Crystal; System; Method; Remark; Result
gaseous VMe; name: methylvanadium; ωB97M-V//ωB97X-D3(BJ); -; energy of the relaxed anion relative to the anion at the neutral geometry -0.01 eV
gaseous Nb(NtBu)F; name: (tert-butylimido)fluoroniobium; ωB97M-V//ωB97X-D3(BJ); "a ground state's spin is unsure; spin-contaminated"; energy of the relaxed anion relative to the anion at the neutral geometry -0.18 eV
gaseous NbFCl; name: chlorofluoroniobium; ωB97M-V//ωB97X-D3(BJ); a ground state's spin is unsure; energy of the relaxed anion relative to the anion at the neutral geometry -0.07 eV
gaseous Mo(O)H2; name: dihydridooxomolybdenum; ωB97M-V//ωB97X-D3(BJ); a ground state's spin is unsure; energy of the relaxed anion relative to the anion at the neutral geometry -0.04 eV
gaseous Nb(O)H; name: hydridooxoniobium; ωB97M-V//ωB97X-D3(BJ); "a ground state's spin is unsure; spin-contaminated"; energy of the relaxed anion relative to the anion at the neutral geometry -0.09 eV
gaseous OsO3F2; name: difluorotrioxoosmium; ωB97M-V//ωB97X-D3(BJ); -; energy of the relaxed anion relative to the anion at the neutral geometry -0.31 eV
gaseous Co(NMe2)2; name: bis(dimethylamido)cobalt; ωB97M-V//ωB97X-D3(BJ); not a one-electron transition, so may not be a spectrum's first strong band; energy of the relaxed anion relative to the anion at the neutral geometry -0.04 eV
gaseous Ru(OMe)3; name: trimethoxoruthenium; ωB97M-V//ωB97X-D3(BJ); a ground state's spin is unsure; energy of the relaxed anion relative to the anion at the neutral geometry -0.46 eV
gaseous IrMeCl; name: chloro(methyl)iridium; ωB97M-V//ωB97X-D3(BJ); a ground state's spin is unsure; energy change of the anion on optimisation from the neutral geometry to a rearranged minimum -0.63 eV
gaseous PtO3; name: platinum trioxide; ωB97M-V//ωB97X-D3(BJ); -; energy of the relaxed anion relative to the anion at the neutral geometry -0.17 eV
gaseous FeH(CO)3; name: tricarbonylhydridoiron; ωB97M-V//ωB97X-D3(BJ); a ground state's spin is unsure; energy of the relaxed anion relative to the anion at the neutral geometry -0.47 eV
gaseous SeOBr; name: bromooxoselenium; ωB97M-V//ωB97X-D3(BJ); a ground state's spin is unsure; energy of the relaxed anion relative to the anion at the neutral geometry -0.33 eV
gaseous TaS2; name: tantalum disulfide; ωB97M-V//ωB97X-D3(BJ); spin-contaminated; energy of the relaxed anion relative to the anion at the neutral geometry -0.15 eV
gaseous RuMeF; name: fluoro(methyl)ruthenium; ωB97M-V//ωB97X-D3(BJ); a structure keeps a stray imaginary mode; energy of the relaxed anion relative to the anion at the neutral geometry -0.09 eV
gaseous FeCl(CO)2; name: dicarbonylchloroiron; ωB97M-V//ωB97X-D3(BJ); "a ground state's spin is unsure; spin-contaminated"; energy of the relaxed anion relative to the anion at the neutral geometry -0.42 eV
gaseous IrMeCl2; name: dichloro(methyl)iridium; ωB97M-V//ωB97X-D3(BJ); -; energy of the relaxed anion relative to the anion at the neutral geometry -0.21 eV
gaseous InCl(NEt2); name: chloro(diethylamido)indium; ωB97M-V//ωB97X-D3(BJ); -; energy of the relaxed anion relative to the anion at the neutral geometry -1.01 eV
gaseous InCl2(OEt); name: dichloro(ethoxo)indium; ωB97M-V//ωB97X-D3(BJ); -; energy of the relaxed anion relative to the anion at the neutral geometry -1.36 eV
gaseous LaCl; name: lanthanum monochloride; ωB97M-V//ωB97X-D3(BJ); "a ground state's spin is unsure; spin-contaminated"; energy of the relaxed anion relative to the anion at the neutral geometry -0.06 eV
gaseous FeI(CO)3; name: tricarbonyliodoiron; ωB97M-V//ωB97X-D3(BJ); "a ground state's spin is unsure; spin-contaminated"; energy of the relaxed anion relative to the anion at the neutral geometry -1.20 eV
gaseous TaCl4(dmp); name: tetrachloro(3-dimethylaminopropyl)tantalum; ωB97M-V//ωB97X-D3(BJ); -; energy of the relaxed anion relative to the anion at the neutral geometry -0.28 eV
gaseous ZrClBr; name: bromochlorozirconium; ωB97M-V//ωB97X-D3(BJ); a ground state's spin is unsure; energy of the relaxed anion relative to the anion at the neutral geometry -0.14 eV
gaseous RhOCl2; name: dichlorooxorhodium; ωB97M-V//ωB97X-D3(BJ); -; energy of the relaxed anion relative to the anion at the neutral geometry -0.59 eV
gaseous CoO2; name: cobalt dioxide; ωB97M-V//ωB97X-D3(BJ); "a ground state's spin is unsure; spin-contaminated"; energy of the relaxed anion relative to the anion at the neutral geometry -0.17 eV
gaseous WI3; name: tungsten triiodide; ωB97M-V//ωB97X-D3(BJ); -; energy of the relaxed anion relative to the anion at the neutral geometry -0.49 eV
gaseous Nb(SH)2; name: bis(sulfanyl)niobium; ωB97M-V//ωB97X-D3(BJ); a ground state's spin is unsure; energy of the relaxed anion relative to the anion at the neutral geometry -0.19 eV
gaseous Rh(NH2); name: amidorhodium; ωB97M-V//ωB97X-D3(BJ); spin-contaminated; energy of the relaxed anion relative to the anion at the neutral geometry -0.14 eV
gaseous GaCl(NEtMe); name: chloro(ethylmethylamido)gallium; ωB97M-V//ωB97X-D3(BJ); -; energy of the relaxed anion relative to the anion at the neutral geometry -0.72 eV
gaseous TiMe3; name: trimethyltitanium; ωB97M-V//ωB97X-D3(BJ); a ground state's spin is unsure; energy of the relaxed anion relative to the anion at the neutral geometry -0.27 eV
gaseous Zr(NMe2)(OH)2; name: (dimethylamido)dihydroxozirconium; ωB97M-V//ωB97X-D3(BJ); more diffuse functions might bind the anion more; energy of the relaxed anion relative to the anion at the neutral geometry -0.06 eV
gaseous PbOF; name: fluorooxolead; ωB97M-V//ωB97X-D3(BJ); -; energy of the relaxed anion relative to the anion at the neutral geometry -0.41 eV
gaseous RuCpH; name: (cyclopentadienyl)hydridoruthenium; ωB97M-V//ωB97X-D3(BJ); a ground state's spin is unsure; energy of the relaxed anion relative to the anion at the neutral geometry -0.18 eV